Simulation summary

Crystal	Case	Method	Remark	Result
AlN glass	reaction Al-N + HBr → Al-Br + H-N of one molecule with one Al-N bond, at one 1.9 Å bond picked as typical, with the attacked Al bonded to 4 N, and the leaving N to 4 Al at angles of 112°, 116° and 121° to the bond, in the product	r2SCAN+rVV10	a learned potential made the glass; other bonds change too; the molecule falls apart with no barrier; the attacked bond doesn't fully break	distance from the attacked Al to the leaving N 1.91 Å; distance from the attacked Al to the molecule's Br 2.76 Å; distance from the molecule's Br to the transferred H 2.24 Å; distance from the leaving N to the transferred H 1.03 Å
Al₃O₃N glass	reaction Al-N + H2O → Al-OH + H-N of one molecule with one Al-N bond, at one 1.88 Å bond picked for a low product, with the attacked Al bonded to 4 O and 1 N, and the leaving N to 4 Al at angles of 89°, 109° and 110° to the bond, in the product	r2SCAN+rVV10	a learned potential made the glass; other bonds change too; the molecule splits at another bond first; the attacked bond doesn't fully break	distance from the attacked Al to the leaving N 1.99 Å; distance from the attacked Al to the molecule's O 1.98 Å; distance from the molecule's O to the transferred H 2.84 Å; distance from the leaving N to the transferred H 1.03 Å